Calculated properties

zircon-type HfSiO$_{4}$, P$_{\mathrm{Si}}$–H$_{\mathrm{i}}$ by HSE06 (remark: the host may rearrange around P_Si–H_i(-6); some electrons of P_Si–H_i(-6) may be the host's own; P_Si–H_i(-6) may not be converged; shallow levels aren't counted) => lowest stable charge state -6 e
GaAl7O12 in R-3 by r2SCAN => nearest-neighbour bond length d(Al–O) 1.85 Å, nearest-neighbour bond length d(Ga–O) 1.90 Å
(110)-oriented orthorhombic Au$_{5}$V surface in Cmmm, outermost layer half a layer of Au, subsurface Au and Au by r2SCAN => mean of the two principal surface stresses (tension positive) 1.4 N/m
orthorhombic Ge$_{4}$Se$_{9}$ in Pca2$_{1}$, Cl$_{\mathrm{Se}}$ defect, site 4a at 0.15 0.34 0.48, in the growth that favours it most by r2SCAN+rVV10 with HSE06 band edges => formation energy in the +1 charge state with the Fermi level at the valence band maximum 0.15 eV, formation energy in the 0 charge state with the Fermi level at the valence band maximum 1.31 eV, formation energy in the -1 charge state with the Fermi level at the valence band maximum 2.47 eV
(001)-oriented MnP-type NiSi surface in Pnma, outermost layer Si, subsurface Ni by r2SCAN => work function φ 4.5 eV; vs expt.: NiSi (Pnma): work function 4.84 eV (approximate value)
(100)-oriented triclinic Bi$_{2}$TlCl$_{7}$ surface in P-1, outermost layer Cl, subsurface Tl (out of TlCl) and Cl by r2SCAN+rVV10 => outward shift δz of outer Cl atoms with respect to mid-slab 0.00 Å
(10-11)-oriented rhombohedral TiSrO$_{3}$ surface in R-3c, outermost layer half a layer of SrO, subsurface O by r2SCAN => γ$_{surf}$ 1.4 J m-2
(10-10)-oriented trigonal Fe$_{3}$Ca$_{3}$SbSi$_{2}$O$_{14}$ surface in P321, outermost layer O, subsurface Ca by r2SCAN+U => outward shift δz of outer O atoms with respect to mid-slab -0.12 Å
rhombohedral Al$_{10}$ZnO$_{16}$ in R3m, Vac$_{\mathrm{Al}}$ defect, site 3a at 0 0 0.62 by r2SCAN with HSE06 band edges => free-to-bound emission linewidth at 300 K (electron capture in charge state -2) 0.85 eV
(111)-oriented monoclinic ScCu$_{2}$O$_{4}$ surface in C2/c, outermost layer 2 O, subsurface ScO, from the bulk band edges by r2SCAN => valence band maximum below the vacuum level 5.8 eV
(100)-oriented triclinic Cu$_{3}$As$_{2}$O$_{8}$ surface in P-1, outermost layer half a layer of Cu, subsurface O, O, Cu, O and As, from the bulk band edges by r2SCAN => EA 5.5 eV
(01-1)-oriented triclinic Tb$_{2}$Si$_{2}$O$_{7}$ surface in P-1, outermost layer O, subsurface TbO$_{2}$ by r2SCAN => γ$_{surf}$ 1.2 J m-2
Sm3InS6(010) slab in Pnnm, Sm termination above S and S by r2SCAN => γ$_{surf}$ 0.9 J m-2
triclinic CoBaP$_{2}$O$_{7}$ in P-1 by r2SCAN+U => formation energy from the elements -2.6 eV per atom
monoclinic ZnP$_{2}$S$_{6}$ in C2/c, N$_{\mathrm{S}}$ defect, site 8f at 0.15 0.44 0.58 by r2SCAN with HSE06 band edges (remark: further charges may be stable) => number of unpaired spins in charge state 0 1, number of unpaired spins in charge state -1 0.00
(001)-oriented orthorhombic HfSi surface in Cmcm, outermost layer HfSi, subsurface HfSi by r2SCAN => work function φ 3.7 eV
Si, diffusion of interstitial As, q=-1 by HSE06 => 3D migration barrier 0.66 eV
(010)-oriented triclinic KSb$_{2}$PO$_{12}$S$_{2}$ surface in P-1, outermost layer half a layer of O, subsurface half a layer of O and OS by r2SCAN => mean of the two principal surface stresses (tension positive) 0.4 N/m
anatase (TiO$_{2}$), Ga$_{\mathrm{Ti}}$ defect by r2SCAN with HSE06 band edges => number of unpaired spins in charge state +3 0.00, number of unpaired spins in charge state +2 1, number of unpaired spins in charge state +1 0.00, number of unpaired spins in charge state -1 0.00
orthorhombic Ba$_{2}$Ge$_{2}$Te$_{5}$ in Pna2$_{1}$, Vac$_{\mathrm{Ge}}$ defect, site 4a at 0.06 0.52 0.36, in the growth that favours it most by r2SCAN+rVV10 with HSE06 band edges (remark: further charges may be stable) => formation energy (E$_{F}$ = E$_{g}$/2) 1.36 eV
Ag2In2TeSe3 in C2, (001) surface, ending in Ag over Te, from the bulk band edges by r2SCAN+rVV10 => EA 4.9 eV
Co3GaC in Pm-3m, neutral Ga vacancy, Ga-rich by r2SCAN => ΔE$_{f}$ 2.2 eV
monoclinic Au$_{2}$ZnF$_{8}$ in P2$_{1}$/c, self-trapped hole by r2SCAN => energy gain upon self-trapping 0.55 eV, trap level above the valence band edge 1.52 eV, strain energy of the distorted lattice 0.97 eV, hopping activation energy E$_{a}$ 0.14 eV
La3CuSnSe7 in P63, F on Se's site, site 6c at 0.1 0.25 0.47 by r2SCAN+rVV10 with HSE06 band edges => no-phonon line energy for hole trapping by the defect in charge state -1 1.46 eV, Franck–Condon shift for hole capture at charge -1 0.80 eV, mean phonon energy of the q → q + 1 hole-capture transition with q = -1 12 meV, S (Huang–Rhys, lower bound) for h⁺ capture at q = -1 68.3, classical barrier for nonradiative hole capture in charge state -1 0.13 eV, emission peak energy for radiative hole capture in charge state -1 0.65 eV